Calculated properties

r²SCAN + transition-state theory with r²SCAN vibrations predicts that IrSi (space group #62) (0.2 at.% excess Ir) (remark: this method missed its lab check on diffusion in compounds; the perfect crystal would probably distort at 0 K; the crystal distorts easily, so it may depend on the cell; may not be converged with the cell's size; a lower path may exist) has a -d ln D/d(1/kBT) at 300 °C, D being the net-transport (not tracer) diffusivity of Ir along b of 1.21 eV, a log10 of the mass-transport (non-tracer) diffusion coefficient of Ir along the b axis in cm²/s at 100 °C of -23.3, a log10 of the mass-transport (non-tracer) diffusion coefficient of Ir along the b axis in cm²/s at 300 °C of -17.6, a log10 of the mass-transport (non-tracer) diffusion coefficient of Ir along the b axis in cm²/s at 400 °C of -16.0, a frequency factor D0 of the iridium net-transport diffusivity (not the tracer value), b-axis direction of 1e-07 cm²/s and a ΔV* for Ir diffusion ∥ b (net transport, not tracer) of 0.78 atomic volumes.